| crystal | space group | system | theory | result |
|---|---|---|---|---|
| Zr2O6C | P-1, No. 2 | - | r2SCAN+rVV10 | computed least direct gap 4.42 eV |
| yttrium metaborate | C2/c, No. 15 | - | r2SCAN+rVV10 | formation energy -3.01 eV/atom |
| Mo3Fe | Pm-3n | j: 0.53, double counting: fixed, bands: r2scan, kelvin: 600 | r2SCAN+DMFT at 600 K with J = 0.53 eV and a fixed double counting, paramagnetic | paramagnet's gap by DMFT 0.0 eV; mass enhancement by DMFT 1.40; electronic heat capacity coefficient γ by DMFT, per formula unit 19.9 mJ/(mol K²); paramagnet's largest lasting local moment along one axis by DMFT 0.62 μB; largest instantaneous local moment along one axis by DMFT 1.82 μB |
| Bi2NbSb | Pccm, No. 49 | - | r2SCAN+rVV10 | density 9.88 g/cm³; energy above competing phases 83 meV/atom; cohesive energy 3.77 eV/atom; states at Fermi level 0.35 per eV per atom |
| Mn2Bi2O3S2 | I-4m2, No. 119 | - | r2SCAN+rVV10 | bulk modulus 77 GPa |
| AgRu2P3 | Pnma, No. 62 | - | r2SCAN+rVV10 | volume 14.9 Å³/atom |
| Bi2IrVTe6 | P21 | - | r2SCAN+rVV10 | net magnetic moment 0.00 μB/atom |
| Y4B | Cmcm, No. 63 | - | r2SCAN meta-GGA | density 4.44 g/cm³; energy above competing phases 35 meV/atom; cohesive energy 4.69 eV/atom; states at Fermi level 0.72 per eV per atom |
| SrBS3 | P-1, No. 2 | no spin | r2SCAN meta-GGA | volume 25.2 Å³/atom |
| Zn2Cu2O3 | C2, No. 5 | - | r2SCAN meta-GGA | volume 12.0 Å³/atom |
| IrFe2Li3As3 | Pmmn, No. 59 | - | r2SCAN meta-GGA | formation energy -0.49 eV/atom |
| InAl2BS6 | P31 | - | r2SCAN meta-GGA | density 3.02 g/cm³; energy above competing phases 45 meV/atom; cohesive energy 4.25 eV/atom |
| ZrTa2O7 | P21/c | - | r2SCAN+rVV10 | density 9.38 g/cm³; energy above competing phases 3 meV/atom; cohesive energy 7.59 eV/atom |
| Fe2Ni2PdAs4 | Cm | - | r2SCAN+rVV10 | volume 15.0 Å³/atom |
| Ni2CuTe4 | Fd-3m, No. 227 | - | r2SCAN meta-GGA | net magnetic moment 0.00 μB/atom |
| PbGe2O6 | P-31m, No. 162 | - | r2SCAN meta-GGA | formation energy -1.54 eV/atom |